Calculations on CuSi (Immm) with r2SCAN yield a modulus of elasticity in shear of 57.0 GPa, a modulus of elasticity in tension of 148 GPa, a transverse contraction ratio of 0.30, a theoretical density of 5.51 g cm⁻³, a bulk modulus of 123 GPa and a universal anisotropy index A^U of 0.58.

With r2SCAN, we obtain for Li₄Sc₃US₈ (No. 166) a magnetisation μ0M of 0.12 T and a DOS spin polarization at EF of 79 %.

Calculations on La₃RuPt (No. 62) with r2SCAN yield a La–Ru nearest-neighbor distance of 2.46 Å and a La–Pt nearest-neighbor distance of 3.01 Å.

With r2SCAN, we obtain for the 119Sn Mössbauer spectrum of Sr3NiSn3 (C2/m) an average Mössbauer isomer shift (IS) referenced to CaSnO₃ or SnO₂ of 1.98 mm/s.

Calculations on ScTaPd₂Sn₂ (No. 31) with r2SCAN yield a calculated minimum direct band gap with spin-orbit coupling of 0.55 eV.

Calculations on Sc₂Pd₄ZnIn (No. 166) with r2SCAN yield a formation enthalpy of -0.83 eV per atom.

Calculations on CaY₄Zn₅ (No. 123) with r2SCAN yield a modulus of elasticity in shear of 36.0 GPa, a modulus of elasticity in tension of 89.5 GPa, a transverse contraction ratio of 0.24, a theoretical density of 5.22 g cm⁻³, a bulk modulus of 58.0 GPa and a universal anisotropy index A^U of 0.44.

With r²SCAN+SOC, we obtain for Fe₅CuAl₆ (No. 65) an orbital moment μL of Cu for b-axis magnetisation of 0.003 μB and a local orbital moment on Cu for spin quantisation along the a axis of 0.003 μB.